Computed values

## BaSrCaRuO6 [#216]
HSE06 results
remark: not the ground state
volume: 14.1 Å³/atom

## (11-20) NiAgCu5 surface [#160], 5.2 Å thick film
r²SCAN results
work function: 4.33 eV

## (101) FeBi2 surface [#140], 10.9 Å thick film
r²SCAN results
remark: doubtful: it includes the strain energy of another functional's geometry
surface energy: 0.30 J/m2

## TaPd6Cu5, (010)-oriented film, approximately 12 Å in thickness, {110}-oriented in the parent tetragonal frame, nickel in place of the outermost copper
PBEsol results
net magnetic moment: 0.05 μB/atom

## (010) CoPTe surface [#14], 8.7 Å thick film
r²SCAN results
work function: 4.89 eV

## Ca4Ag16Bi3Sb [#215]
r²SCAN results
density: 8.540 g/cm³
mean distance to the nearest neighbour: 2.979 Å
lattice constant a: 8.002 Å
mean distance from Bi to its 16 nearest neighbours: 3.358 Å
mean distance from Sb to its 16 nearest neighbours: 3.348 Å

## ordered In0.5Ga0.5BP2 [#38], Hf-for-In substitution, 1 out of 4
r²SCAN+SOC results
remark: doubtful: it includes the strain energy of another functional's geometry
substitution energy: -0.27 eV

## Ca2PtAu [Amm2], (010) surface, 7.8 Å film
PBEsol results
surface energy: 0.94 J/m2

## ordered CdSe0.5Te0.5 [#8], Bi-for-Se substitution (site 4 of 4), 1 out of 8
PBEsol results
remark: doubtful: the moment doesn't fit the electron count, so bands are partly filled on this k-mesh
net spin moment of the cell: 0.557 μB
largest spin moment on one atom: 0.141 μB

## AgZnGa [P3m1], (11-20) surface, 4.4 Å film
HSE06 results
remark: doubtful: it includes the strain energy of another functional's geometry
surface energy: 0.75 J/m2

## Rb2Hg4ScAlTe8 [#16]
HSE06 results
formation energy: -0.67 eV/atom

## Ca4InSb [#123], Cd-for-Sb substitution, 1 out of 4
PBEsol results
density of states within about 0.4 eV of the Fermi level: 0.610 states/eV per atom